Relaxed structures from a DFT study of the reaction O-H* + O-B(NMe2)2* → (O)2B(NMe2)* + HNMe2 (later ligand exchange; following O-H* + B(NMe2)3 → O-B(NMe2)2* + HNMe2; the grafted B is bonded to one O of the surface) on amorphous SiO2 with 4.1 OH per nm²

They can include metastable forms, forms that only their symmetry keeps from distorting, and reference structures, such as a clean host or a free molecule. Many lattices were held, and may come from another functional. Learned potentials proposed many of the starting structures, and made any amorphous part.

A slab (1 B, 2 C, 16 H, 1 N, 60 O and 29 Si atoms), relaxed in r2SCAN+rVV10 with the first 34 atoms held:
109
Lattice="12.0481 0 0 -0.1842 12.0409 0 0 0 27.5" pbc="T T F"
H 6.495 8.504 6
H 1.397 2.37 6.221
H 5.891 4.253 6.189
H 11.44 11.547 6.235
O 0.269 11.591 6.618
O 0.771 2.226 6.933
O 8.161 3.645 7.092
H 10.633 4.226 7.212
Si 6.606 3.958 7.436
Si 6.571 8.685 7.449
Si 0.771 0.764 7.654
O 7.192 10.182 7.743
H 2.94 4.14 7.884
Si 9.444 3.98 8.027
O 5.941 2.668 8.148
O 7.549 7.546 8.092
O 5.076 8.57 8.086
O 2.237 0.405 8.21
O 6.488 5.182 8.481
O 9.145 0.083 8.704
O 11.695 0.874 8.784
O 9.067 5.368 8.81
O 3.884 10.753 8.875
O 9.703 2.679 8.951
Si 7.654 6.183 8.968
Si 7.948 10.878 9
Si 3.326 0.06 9.347
Si 10.2 1.178 9.301
Si 4.285 9.267 9.312
O 8.806 9.659 9.647
O 2.968 8.441 9.835
O 6.863 11.426 10.101
O 5.329 9.28 10.562
O 2.308 11.819 10.685
Si 3.02 4.295 9.329
O 3.001 5.89 9.465
O 4.469 1.167 9.66
Si 5.364 2.517 9.664
O 4.393 3.756 9.989
O 1.821 3.57 10.146
O 7.34 6.416 10.542
Si 2.843 7.022 10.577
O 6.54 2.619 10.789
O 10.36 1.096 10.901
Si 9.191 9.478 11.219
O 1.399 6.786 11.284
O 11.747 3.283 11.537
O 10.675 10.009 11.506
O 4.128 7.031 11.582
O 9.058 3.196 11.733
Si 1.316 3.305 11.666
O 9.01 7.966 11.73
Si 7.108 11.503 11.703
Si 10.465 2.377 11.896
Si 4.964 8.399 11.911
O 7.985 0.869 12.033
Si 7.632 2.443 11.973
Si 7.667 7.081 11.977
Si 2.01 0.276 12.144
O 8.165 10.362 12.105
O 1.959 1.91 12.226
O 0.328 11.792 12.376
O 6.411 7.995 12.481
O 1.724 4.568 12.631
Si 1.177 6.106 12.749
O 5.853 11.375 12.718
Si 11.425 10.579 12.819
O 3.989 9.258 12.866
O 7.947 6.062 13.193
O 2.757 11.609 13.271
O 10.716 1.854 13.394
O 11.714 6.089 13.352
O 0.227 9.324 13.374
O 7.159 2.789 13.482
O 1.952 7.166 13.722
O 10.36 11.235 13.884
Si 3.371 10.27 13.969
Si 1.151 8.441 14.381
Si 5.945 11.348 14.369
Si 10.34 0.713 14.469
H 8.058 10.631 14.554
O 8.786 0.978 14.842
Si 7.439 1.896 14.832
Si 8.16 6.458 14.776
O 7.171 10.385 14.848
O 6.244 0.807 14.935
Si 11.264 6.453 14.891
O 2.287 9.476 14.889
O 4.579 10.72 14.936
O 9.722 6.866 14.953
H 7.262 8.6 14.999
O 7.236 7.668 15.274
O 0.115 7.734 15.413
H 4.223 5.851 15.649
O 7.831 5.189 15.696
O 11.313 0.809 15.755
O 11.574 5.127 15.78
H 3.874 3.327 15.967
H 11.471 1.68 16.127
O 7.428 2.906 16.068
B 6.931 4.213 16.053
H 5.701 6.55 16.337
N 5.6 4.449 16.42
C 4.968 5.757 16.451
C 4.67 3.375 16.722
H 11.202 5.109 16.665
H 5.179 2.415 16.752
H 4.447 5.896 17.406
H 4.196 3.547 17.696

A slab (1 B, 2 C, 16 H, 1 N, 60 O and 29 Si atoms), relaxed in r2SCAN+rVV10 with the first 34 atoms held:
109
Lattice="12.0481 0 0 -0.1842 12.0409 0 0 0 27.5" pbc="T T F"
H 6.495 8.504 6
H 1.397 2.37 6.221
H 5.891 4.253 6.189
H 11.44 11.547 6.235
O 0.269 11.591 6.618
O 0.771 2.226 6.933
O 8.161 3.645 7.092
H 10.633 4.226 7.212
Si 6.606 3.958 7.436
Si 6.571 8.685 7.449
Si 0.771 0.764 7.654
O 7.192 10.182 7.743
H 2.94 4.14 7.884
Si 9.444 3.98 8.027
O 5.941 2.668 8.148
O 7.549 7.546 8.092
O 5.076 8.57 8.086
O 2.237 0.405 8.21
O 6.488 5.182 8.481
O 9.145 0.083 8.704
O 11.695 0.874 8.784
O 9.067 5.368 8.81
O 3.884 10.753 8.875
O 9.703 2.679 8.951
Si 7.654 6.183 8.968
Si 7.948 10.878 9
Si 3.326 0.06 9.347
Si 10.2 1.178 9.301
Si 4.285 9.267 9.312
O 8.806 9.659 9.647
O 2.968 8.441 9.835
O 6.863 11.426 10.101
O 5.329 9.28 10.562
O 2.308 11.819 10.685
Si 3.019 4.296 9.329
O 3.01 5.892 9.463
O 4.471 1.165 9.66
Si 5.365 2.515 9.668
O 4.389 3.751 9.99
O 1.814 3.584 10.151
O 7.321 6.432 10.53
Si 2.85 7.021 10.575
O 6.534 2.618 10.802
O 10.349 1.094 10.902
Si 9.194 9.476 11.216
O 1.403 6.789 11.278
O 11.733 3.28 11.536
O 10.677 10.01 11.496
O 4.134 7.03 11.58
Si 1.302 3.309 11.666
O 9.01 7.964 11.725
Si 7.104 11.494 11.705
O 9.045 3.184 11.766
Si 10.457 2.368 11.907
Si 4.968 8.399 11.914
O 7.97 0.861 12.045
Si 7.615 2.436 12
Si 7.666 7.078 11.964
Si 2.009 0.281 12.142
O 8.169 10.357 12.107
O 1.953 1.916 12.222
O 0.329 11.793 12.372
O 6.414 7.987 12.495
O 1.697 4.572 12.64
Si 1.165 6.117 12.742
O 5.858 11.339 12.726
Si 11.423 10.582 12.809
O 3.984 9.256 12.862
O 7.962 6.009 13.126
O 11.7 6.13 13.339
O 2.76 11.615 13.266
O 10.732 1.837 13.397
O 0.225 9.322 13.355
O 7.125 2.77 13.508
O 1.948 7.167 13.722
O 10.359 11.228 13.877
Si 3.368 10.274 13.962
Si 1.151 8.452 14.367
Si 5.952 11.291 14.379
Si 10.329 0.701 14.472
H 8.004 10.399 14.461
Si 8.21 6.286 14.72
O 8.785 1.004 14.843
Si 7.406 1.874 14.853
Si 11.246 6.504 14.882
O 9.702 6.92 14.869
O 2.278 9.487 14.881
O 7.131 10.271 14.854
O 4.566 10.703 14.944
O 6.254 0.746 14.95
H 7.074 8.226 15.121
O 7.123 7.288 15.36
O 0.119 7.76 15.415
O 8.167 4.88 15.478
O 11.295 0.779 15.766
O 11.454 5.229 15.869
H 11.359 1.623 16.218
O 7.322 2.791 16.162
H 0.25 5.177 16.325
B 7.631 4.103 16.474
H 8.378 6.405 17.524
N 7.42 4.553 17.784
C 7.78 5.873 18.261
H 6.521 2.759 18.381
H 6.889 6.477 18.473
C 6.772 3.736 18.791
H 5.849 4.216 19.144
H 8.364 5.792 19.185
H 7.426 3.597 19.66

A slab (1 B, 2 C, 16 H, 1 N, 60 O and 29 Si atoms), relaxed in r2SCAN+rVV10 with the first 34 atoms held:
109
Lattice="12.0481 0 0 -0.1842 12.0409 0 0 0 27.5" pbc="T T F"
H 6.495 8.504 6
H 1.397 2.37 6.221
H 5.891 4.253 6.189
H 11.44 11.547 6.236
O 0.269 11.59 6.618
O 0.771 2.226 6.933
O 8.161 3.645 7.092
H 10.634 4.226 7.212
Si 6.606 3.958 7.436
Si 6.571 8.685 7.449
Si 0.771 0.764 7.654
O 7.192 10.182 7.744
H 2.94 4.14 7.884
Si 9.444 3.98 8.027
O 5.941 2.668 8.148
O 7.549 7.546 8.092
O 5.076 8.57 8.086
O 2.237 0.405 8.21
O 6.488 5.182 8.481
O 9.145 0.083 8.704
O 11.695 0.874 8.784
O 9.067 5.368 8.81
O 3.884 10.753 8.875
O 9.703 2.679 8.951
Si 7.654 6.183 8.968
Si 7.948 10.878 9
Si 3.326 0.06 9.346
Si 10.2 1.178 9.301
Si 4.285 9.267 9.312
O 8.806 9.659 9.647
O 2.968 8.441 9.835
O 6.863 11.426 10.101
O 5.329 9.28 10.562
O 2.308 11.819 10.685
Si 3.017 4.296 9.329
O 3.009 5.892 9.463
O 4.472 1.164 9.661
Si 5.365 2.516 9.668
O 4.387 3.75 9.991
O 1.811 3.587 10.151
O 7.321 6.434 10.53
Si 2.85 7.021 10.576
O 6.532 2.622 10.803
O 10.349 1.094 10.902
Si 9.195 9.477 11.217
O 1.405 6.791 11.282
O 11.733 3.279 11.54
O 10.677 10.012 11.495
O 4.135 7.03 11.582
Si 1.301 3.31 11.667
O 9.01 7.965 11.725
Si 7.105 11.494 11.706
O 9.044 3.185 11.769
Si 10.455 2.367 11.909
Si 4.968 8.399 11.914
O 7.969 0.863 12.043
Si 7.613 2.437 12
Si 7.666 7.08 11.963
Si 2.01 0.283 12.141
O 8.171 10.36 12.107
O 1.956 1.918 12.221
O 0.328 11.798 12.369
O 6.414 7.988 12.498
O 1.696 4.572 12.643
Si 1.166 6.117 12.745
O 5.861 11.338 12.73
Si 11.426 10.584 12.806
O 3.983 9.255 12.862
O 7.96 6.008 13.123
O 11.7 6.131 13.341
O 0.233 9.324 13.347
O 2.758 11.617 13.267
O 10.729 1.835 13.4
O 7.123 2.769 13.509
O 1.948 7.165 13.727
O 10.367 11.227 13.881
Si 3.367 10.275 13.961
Si 1.153 8.455 14.364
Si 5.95 11.292 14.383
Si 10.325 0.699 14.473
H 8.009 10.415 14.509
Si 8.214 6.274 14.717
O 8.777 0.992 14.836
Si 7.402 1.871 14.854
Si 11.242 6.513 14.88
O 9.698 6.932 14.861
O 2.278 9.489 14.882
O 7.124 10.272 14.867
O 4.564 10.703 14.943
O 6.247 0.749 14.954
H 7.059 8.189 15.142
O 7.117 7.252 15.378
O 0.114 7.77 15.412
O 8.197 4.857 15.455
O 11.277 0.784 15.778
O 11.446 5.244 15.876
O 7.333 2.785 16.167
H 11.288 1.612 16.264
H 0.227 5.21 16.359
B 7.698 4.083 16.473
H 8.618 6.331 17.491
N 7.586 4.527 17.798
C 8.011 5.837 18.248
H 6.676 2.758 18.446
H 7.155 6.485 18.475
C 6.981 3.724 18.843
H 8.616 5.739 19.158
H 6.1 4.228 19.26
H 7.69 3.56 19.664

A slab (1 B, 2 C, 16 H, 1 N, 60 O and 29 Si atoms), relaxed in r2SCAN+rVV10 with the first 34 atoms held:
109
Lattice="12.0481 0 0 -0.1842 12.0409 0 0 0 27.5" pbc="T T F"
H 6.495 8.504 6
H 1.397 2.37 6.221
H 5.891 4.253 6.189
H 11.44 11.547 6.236
O 0.269 11.59 6.618
O 0.771 2.226 6.933
O 8.161 3.645 7.092
H 10.634 4.226 7.212
Si 6.606 3.958 7.436
Si 6.571 8.685 7.449
Si 0.771 0.764 7.654
O 7.192 10.182 7.744
H 2.94 4.14 7.884
Si 9.444 3.98 8.027
O 5.941 2.668 8.148
O 7.549 7.546 8.092
O 5.076 8.57 8.086
O 2.237 0.405 8.21
O 6.488 5.182 8.481
O 9.145 0.083 8.704
O 11.695 0.874 8.784
O 9.067 5.368 8.81
O 3.884 10.753 8.875
O 9.703 2.679 8.951
Si 7.654 6.183 8.968
Si 7.948 10.878 9
Si 3.326 0.06 9.346
Si 10.2 1.178 9.301
Si 4.285 9.267 9.312
O 8.806 9.659 9.647
O 2.968 8.441 9.835
O 6.863 11.426 10.101
O 5.329 9.28 10.562
O 2.308 11.819 10.685
Si 3.043 4.292 9.321
O 3.076 5.89 9.429
O 4.472 1.158 9.657
Si 5.366 2.504 9.656
O 4.401 3.74 10.002
O 1.829 3.581 10.127
O 7.344 6.417 10.543
Si 2.866 7.008 10.544
O 6.568 2.588 10.741
O 10.366 1.112 10.905
O 1.4 6.744 11.187
Si 9.164 9.491 11.23
O 11.765 3.293 11.527
O 10.618 10.08 11.547
Si 1.336 3.308 11.648
O 4.125 7.027 11.58
O 9.056 3.206 11.713
O 9.019 7.971 11.717
Si 7.084 11.513 11.707
Si 7.637 2.439 11.939
Si 10.471 2.405 11.887
Si 4.977 8.386 11.916
O 7.998 0.864 12.046
Si 7.696 7.064 11.983
Si 1.986 0.274 12.137
O 8.097 10.334 12.115
O 1.971 1.912 12.212
O 0.29 11.837 12.387
O 6.41 7.937 12.509
O 1.767 4.574 12.6
Si 1.173 6.102 12.663
O 5.813 11.423 12.708
O 4.023 9.243 12.896
Si 11.343 10.67 12.865
O 8.047 6.02 13.16
O 11.708 6.044 13.243
O 2.709 11.57 13.254
O 10.699 1.94 13.41
O 7.085 2.83 13.402
O 0.104 9.411 13.474
O 1.888 7.226 13.611
O 10.271 11.37 13.9
Si 3.336 10.248 13.969
H 4.182 5.81 14.238
Si 1.064 8.44 14.354
H 7.947 10.497 14.446
Si 5.88 11.399 14.363
Si 10.243 0.849 14.5
H 3.738 3.314 14.719
Si 8.359 6.369 14.738
Si 7.305 2.014 14.808
O 6.169 0.867 14.917
O 8.705 1.178 14.895
Si 11.462 6.193 14.873
O 2.242 9.439 14.868
O 7.081 10.435 14.871
O 4.513 10.769 14.938
O 8.244 7.954 15.016
H 7.434 8.477 14.977
O 9.893 6.025 15.11
C 4.576 5.837 15.263
H 5.306 6.642 15.336
O 0.057 7.635 15.35
N 5.18 4.566 15.62
C 4.21 3.489 15.697
H 11.973 4.161 15.675
B 6.566 4.394 15.731
O 0.249 5.066 15.686
O 7.406 5.478 15.662
O 11.216 1.091 15.772
O 7.135 3.13 15.946
H 3.738 6.065 15.933
H 4.681 2.566 16.03
H 3.416 3.75 16.407
H 11.039 0.631 16.596
